DFT-HSE06 gives the complex formed by a sodium-for-magnesium substitution and a lithium-for-magnesium substitution in cubic MgO (Fm-3m, cubic) (charge 0, spin 1, about C2v symmetry, nucleus: Li with 4 O at 1.96 to 2.11 Å, part of the defect, 2.4 Å from the atom with the most spin) (remark: HSE06, which gave the structure, may spread the hole too far) a contact hyperfine coupling to the lithium-7 nucleus of -4.07 MHz, a lithium-7 axial hyperfine parameter (A∥ − a<sub>iso</sub>)/2 of -0.71 MHz, a ⁷Li quadrupole coupling constant (QCC) of -0.12 MHz, a spin density integrated over the atom's Voronoi cell of -0.001 electrons, a net s-electron spin within the atom's projector augmented-wave sphere of -0.001 electrons and a site-projected net spin of p character (PAW sphere) of -0.001 electrons.
r2SCAN on HSE06 geometries predicts that the complex formed by a nitrogen-for-oxygen substitution and a lithium-for-gallium substitution in β-Ga<sub>2</sub>O<sub>3</sub> (charge +1, spin 1, on the Ga site with 4 O at a mean 1.84 Å and the O site with 3 Ga at a mean 1.91 Å, about C1 symmetry, nucleus: Li with 3 O at 1.76 to 1.92 Å and 1 N at 2.36 Å, part of the defect, 2.36 Å from the atom with the most spin) has a contact hyperfine coupling to the lithium-7 nucleus of 1.14 MHz, a lithium-7 axial hyperfine parameter (A∥ − a<sub>iso</sub>)/2 of 2.00 MHz, a ⁷Li quadrupole coupling constant (QCC) of 0.42 MHz and a spin density integrated over the atom's Voronoi cell of 0.009 electrons.